{"formula": "Ti3Zn4", "sg": "P63/m", "xc": "r²SCAN", "volume [A^3/atom]": 15.4}
{"formula": "PtCaGeSi2", "sg": "I4mm", "xc": "r²SCAN", "C11 [GPa]": 150, "C12 [GPa]": 69.8, "C13 [GPa]": 79.8, "C33 [GPa]": 179, "C44 [GPa]": 47.6, "C66 [GPa]": 35.5}
{"formula": "Eu2Pt3Si5", "sg": "Ibam", "xc": "r²SCAN", "real part of the relative permittivity at 633 nm": -0.16, "optical dielectric constant (imaginary part, 633 nm)": 13}
{"formula": "CuZr6O", "sg": "P-1", "xc": "r²SCAN", "absorptive part of the interband relative permittivity at 0.5 eV": 64, "absorptive part of the interband relative permittivity at 0.75 eV": 46, "absorptive part of the interband relative permittivity at 1 eV": 38, "absorptive part of the interband relative permittivity at 1.25 eV": 32, "absorptive part of the interband relative permittivity at 1.5 eV": 28, "absorptive part of the interband relative permittivity at 2 eV": 23}